Calculated properties

Sn₃PbSe₂S₂ (P4/mmm) | vdW-DF2 (remark: doubtful: the cell and its end members may not have kept one structure) | energy of mixing ΔE_mix (reference states: Sn₃PbSe₄ and Sn₃PbS₄, both in space group Pm-3m): 15.39 meV atom⁻¹
Sn₃PbSe₃S (P4/mmm) | PET-OMat-S (machine-learned potential) (remark: doubtful: the cell and its end members may not have kept one structure) | energy of mixing ΔE_mix (reference states: Sn₃PbSe₄ and Sn₃PbS₄, both in space group Pm-3m): 8.896 meV atom⁻¹